Computed values

Task: estimate the optB88-vdW on rev-vdW-DF2 geometries result for an ordered monolayer of the thiol C12H23F3S (R-SH → RS* + H*, R = 12,12,12-trifluorododecyl, H* on a surface anion) on bare (0001)-oriented α-Al2O3 substrate (3.83 molecules per nm², 3 per cell) (remark: not checked against measurements; includes a rearrangement of the surface; a surface atom has sunk, which raises the work function, and another form may be as low).
Answer: grafting energy per molecule from the vapour onto the ungrafted surface (favourable when negative) -2.79 eV

Q: What does r2SCAN + Landauer transport give for the body-centred cubic Mo(110) / Si / body-centred cubic Mo(110) stack with Si at 12.5 × 10¹⁴ cm⁻² (listed from the bottom up, close-packed rows parallel) (remark: this method missed its lab check on sharp joins of pure metals; an idealized interface; a lower structure may exist)?
A: The resistance-area product is 1.52 fΩ m², the mean probability of electron backscattering at the interface is 63.8 % and the Landauer conductance per unit cross-sectional area is 0.4187 ×10¹⁵ S/m².

Task: estimate the r2SCAN+rVV10 result for adsorbed PH3 on amorphous SiO2 at an OH coverage of 4.1 groups per nm² (coverage 0.69 per nm², intact) (remark: one small patch, and a learned potential made the glass; the surface is metastable, as it has a lower form).
Answer: slab deformation energy 0.02 eV, adsorbate deformation energy 0.02 eV, ΔE_int of the deformed adsorbate and slab -0.52 eV, dispersion component of the adsorption energy from the nonlocal correlation functional -0.15 eV, zero-point energy change upon adsorption (ΔZPE) 0.06 eV and highest harmonic vibrational frequency of the adsorbate 2464 1/cm

Task: estimate the r2SCAN result for the Σ17 (334)[1-10] symmetric tilt grain boundary in CsCl-type RhAl (remark: a lower structure may exist).
Answer: d_min(Al-Al) 2.63 Å, closest Al-Rh approach 2.34 Å and d_min(Rh-Rh) 2.87 Å

Q: What does LAK on r2SCAN geometries give for a Ga atom (bonded to 4 O; 3.71 Å from the defect) at an O vacancy holding one H (charge -1; as H on metal; the missing O was bonded to 2 Ga and 1 Zn; nearest metals Zn at 1.5 Å, Ga at 1.7 Å, Ga at 2.1 Å, In at 3.3 Å and In at 3.8 Å) in amorphous InGaZnO4 of low density (5.24 g/cm³) (remark: such values missed their lab check; a learned potential made the glass; metals trap two of the electrons, and in HSE06 such forms are almost never as stable as charge +1)?
A: The quadrupole interaction constant C_Q of the ⁷¹Ga nucleus is -12.8 MHz.

Task: estimate the a collision-limit estimate on CCSD(T)//PBE0-D3(BJ) with Lindemann falloff result for the gas-phase reaction Hdmpd → CH3C(CH3)CHCCH2 + CH3 (Hdmpd: 2,4-dimethyl-1,3-pentadiene, dmpd: 2,4-dimethylpentadienyl) (remark: not checked against measurements).
Answer: upper-limit log10 k (k in s⁻¹) at 300 °C with 100 Pa of N2 as bath gas -14.0

Q: What does r2SCAN+rVV10 give for polar orthorhombic (Pca21) HfO2 with Y on 6.25% of the cation sites and compensating vacancies on 1.56% of the O sites ((001) film at -3% biaxial strain, one quasi-random Hf30Y2O63 cell) (remark: not checked against measurements)?
A: The mean static dielectric constant at fixed strain is 19.4, the out-of-plane static dielectric constant at fixed strain is 21.6, the average high-frequency dielectric constant ε∞ is 4.70, the clamped static relative permittivity along a (long axis) is 17.0, the constant-strain static dielectric constant, b-axis component is 19.7 and the static dielectric constant along the polar c axis at fixed strain is 21.6.

Task: estimate the r2SCAN molecular dynamics result for a lattice C atom given an initial recoil energy in cubic SiC (F-43m) (bonded to 4 Si, 184-atom cell at 0 K, kicked about 3° off [-1-1-1], 3° from pointing at a bonded neighbour, on a line that passes 0.1 Å from the Si atom 1.9 Å ahead) (remark: not checked against measurements; from the kinematics of one head-on collision with a free atom).
Answer: minimum incident H ion energy to transfer the threshold displacement energy (any surviving defect) 157 eV, minimum incident He ion energy to transfer the threshold displacement energy (any surviving defect) 59.7 eV, minimum incident B ion energy to transfer the threshold displacement energy (any surviving defect) 44.9 eV, minimum incident F ion energy to transfer the threshold displacement energy (any surviving defect) 47.2 eV, minimum incident Ar ion energy to transfer the threshold displacement energy (any surviving defect) 63.0 eV and minimum incident As ion energy to transfer the threshold displacement energy (any surviving defect) 94.1 eV

Task: estimate the LDA + Landauer transport result for Co-decorated Σ5 (310)[001] symmetric tilt GB in face-centred cubic Cu (substituting for Cu, 2.47 solute atoms per nm²) (remark: the same calculation in r2SCAN missed its lab check on pure metals' clean boundaries; the functionals differ widely on the added resistance; what a magnetic solute adds depends strongly on the functional; may not be converged).
Answer: ΔRA relative to the clean boundary 0.187 fΩ m², resistance-area product 0.336 fΩ m², mean probability of electron backscattering at the interface 27.8 % and Landauer conductance per unit cross-sectional area 0.8286 ×10¹⁵ S/m²

Q: What does RPBE + transition-state theory with r2SCAN vibrations give for the Al adatom on Al/Ta-terminated D022 Al3Ta(112) (ideal cut) (remark: the same calculation in r2SCAN missed its lab check on pure metals' adatoms; uses lower magnetic states in which it wasn't relaxed)?
A: The log10 D of the defect itself, not weighted by its concentration, in cm²/s at 300 °C across [11-1] is -5.4, the log10 surface mass diffusivity δD [cm³/s], stoichiometric crystal, across [11-1], 100 °C is -22.6, the log10 surface mass diffusivity δD [cm³/s], stoichiometric crystal, across [11-1], 300 °C is -18.1 and the log10 surface mass diffusivity δD [cm³/s], stoichiometric crystal, across [11-1], 400 °C is -16.9.

Task: estimate the r2SCAN-D4//ωB97X-D3(BJ) result for the product complex for the gas-phase ligand-exchange reaction VOCl3 + BH3 → VH(O)Cl2 + BH2Cl (singlet) (remark: not checked against measurements).
Answer: enthalpy minus the summed enthalpies of the isolated reactants, all at 298 K -66.1 kJ/mol

Task: estimate the HSE06-D3(BJ)//r2SCAN+rVV10 result for the reaction Zr(CH3)3* + F* → ZrF(CH3)3(g) at the added Zr atom (originally bonded to 6 F) on β-ZrF4(100) with one added ZrF4 unit (1.54 nm² cell) (remark: not checked against measurements).
Answer: desorption energy of the volatile etch product 1.63 eV

Q: What does HISS give for Li_Hf in baddeleyite-type HfO2 (net spin 0 μB at charge -1 and 1 μB at charge -2, in a metastable form at charge -2) (remark: one charge is never the lowest (negative U); from an extrapolated curve; such values missed their lab check)?
A: The Franck–Condon relaxation energy in charge state -1 after a vertical transition from charge state -2 is 3.76 eV and the Franck–Condon relaxation energy in charge state -2 after a vertical transition from charge state -1 is 4.67 eV.

Q: What does r2SCAN give for wurtzite AlN containing 16.7 at.% boron relative to total cations ((0001) film at -1% biaxial strain, one quasi-random Al40B8N48 cell, uniform polarization reversal through the layered hexagonal structure) (remark: the same calculation in r2SCAN+rVV10 missed its lab check; real films switch at far lower fields)?
A: The theoretical intrinsic coercivity from the steepest slope of the polarization-reversal path, forward is 40.3 MV/cm and the intrinsic coercive field from max. dE/dP along the path, backward switching is 39.7 MV/cm.

Task: estimate the r2SCAN with a full core hole result for an O atom (neighbours Ga at 1.85 Å (which has 4 O), In at 2.04 Å (5 O), In at 2.22 Å (5 O); 2.87 Å from the defect) at an O vacancy (charge +2; the missing O was bonded to 3 In; nearest metals In at 2.3 Å, In at 2.5 Å, In at 3.0 Å, In at 3.2 Å and In at 3.5 Å) in amorphous phase of In-Ga-Zn-O with 10:1:1 cation stoichiometry (1 eV broadening, energy scale calibrated to ZnO's measured peak) (remark: such values missed their lab check; a learned potential made the glass).
Answer: O K-edge absorption onset at a cross section of 0.25 Mb 531.33 eV, centre of gravity of the oxygen K-edge X-ray absorption spectrum over 528–548 eV 538.35 eV, position of the 1st of 3 absorption peaks at the O K edge 532.8 eV, position of the 2nd of 3 oxygen K-edge absorption peaks 534.2 eV and hν at O K-edge XAS peak 3 of 3 538.1 eV

Task: estimate the r2SCAN result for a free-standing 0.75 nm diameter [111] nanowire of Al (Fm-3m) (19 atoms per repeat, 300 K, current along the wire) (remark: not checked against measurements).
Answer: ballistic conductance 3.43 G₀, ballistic conductance per unit cross-sectional area 0.609 ×10¹⁵ S/m², (G_bal/A)/(G_bal/A)_bulk 0.433 and conductivity normalised by its bulk value at the same constant τ 0.258

Q: What does rev-vdW-DF2//r2SCAN+rVV10 give for the reaction [C2H3O2]* + Hf(MeCp)2Me(OMe) → Me* + [C2H3O2]Hf(MeCp)2(OMe) (Hf(MeCp)2Me(OMe) = methoxo(methyl)bis(methylcyclopentadienyl)hafnium) at a full inhibitor layer of acetic acid (bound by AcOH + NH2* → C2H3O2* + NH3; 4.3 per nm²) on amorphous Si3N4 surface with 4.3 NH2 nm⁻² and 4.3 NH nm⁻² (1.16 nm² cell) (remark: not checked against measurements; its edge-sharing tetrahedra may be unusually reactive; one patch of a glass that a learned potential made; the separated products may be too high; the slab has a lower form)?
A: The reaction energy from the separated reactants to the separated products is -0.52 eV.

Task: estimate the HSE06 + Boltzmann transport with a constant mean free path result for hexagonal Y5Ge3C (P63/mcm) (r2SCAN structure) (remark: not checked against measurements).
Answer: orbital magnetoresistance with the field perpendicular to the current (three-axis average, field × mean free path = 100 T nm) 2.9 %, orbital magnetoresistance with the field perpendicular to the current (three-axis average, field × mean free path = 1000 T nm) 75 %, longitudinal Lorentz-force magnetoresistance Δρ/ρ0 (three-axis mean, B × mean free path = 100 T nm) 1.6 % and longitudinal Lorentz-force magnetoresistance Δρ/ρ0 (three-axis mean, B × mean free path = 1000 T nm) 28 %

Task: estimate the ωB97M-V//ωB97X-D3(BJ) result for gaseous SnMe3(GeH3) (name: (germyl)trimethyltin) (remark: the ion is at best metastable).
Answer: tin 5p content of the orbital containing the added electron in the relaxed negative ion 28 %, tin 5s content of the orbital containing the added electron in the relaxed negative ion 16 %, germanium 4p content of the orbital containing the added electron in the relaxed negative ion 16 %, hydrogen 1s content of the orbital containing the added electron in the relaxed negative ion 11 %, carbon 2p content of the orbital containing the added electron in the relaxed negative ion 10 % and germanium 4s content of the orbital containing the added electron in the relaxed negative ion 10 %

Q: What does optB88-vdW//r2SCAN+rVV10 give for the reaction [CH3O3S]* + HfCl4 → Cl* + [CH3O3S]HfCl3* at a full inhibitor layer of methanesulfonic acid (bound by MeSO3H → CH3SO3* + ½ H2; 5.7 per nm²), less one molecule per cell, on clean (0001) facet of Ru (1.57 nm² cell) (remark: not checked against measurements)?
A: The ΔE, separated reactants → adsorbed products is -2.23 eV.

Q: What does r2SCAN+rVV10 on rescaled rev-vdW-DF2 geometries give for C_Al in Al3Sc(111) (Al/Sc-terminated, site depth 2.5 Å) (C relaxes off the site) (remark: the same calculation in rev-vdW-DF2 missed its lab check on pure metals)?
A: The ΔEf(C_Al) vs. CH4(g) − 2 H2(g) and solid Al is 3.32 eV and the energy of segregation from the corresponding site 4.9 Å deep to this site (negative if favorable) is -0.23 eV.

Task: estimate the scalar-relativistic LDA result for an isolated system of one neutral neon atom and one neutral zinc atom (lowest electronic state found, relative to the separate atoms) (remark: not checked against measurements).
Answer: interatomic potential at 1 Å 46.33 eV, interatomic potential at 1.1 Å 28.07 eV, interatomic potential at 1.2 Å 17.22 eV, interatomic potential at 1.3 Å 10.76 eV, interatomic potential at 1.4 Å 6.880 eV and interatomic potential at 1.5 Å 4.500 eV

Q: What does r2SCAN give for an O atom (bonded to 2 In and 1 Ga; 3.51 Å from the defect) at an O vacancy (charge +2; the missing O was bonded to 4 In; nearest metals In at 2.1 Å, In at 2.5 Å, In at 2.6 Å, In at 2.7 Å and Zn at 3.6 Å) in amorphous phase of In-Ga-Zn-O with 2:1:1 cation stoichiometry (remark: such values missed their lab check; a learned potential made the glass)?
A: The ¹⁷O quadrupole coupling C_Q (eQV_zz/h) is 3.69 MHz and the EFG tensor asymmetry is 0.39.

Q: What does PBEsol give for the (V_Ga + Hf_Ga) complex in wurtzite GaN (in the lowest form on its migration path) (remark: a rival form or path lies close; not checked against measurements)?
A: The relaxation volume in charge state -2 with the Fermi level at the valence band maximum is 7.2 Å^3 and the relaxation volume (charge state -2, electron reservoir at the CBM) is -4.0 Å^3.